{"formula": "Co adatom on pseudomorphic 2 ML Ni/Cu(100)", "xc": "r²SCAN+rVV10", "remark": "not checked against measurements; the added element's arrangement is assumed", "lowest-barrier direction's hop activation energy [eV]": 0.773, "adatom–substrate atom exchange barrier [eV]": 0.963}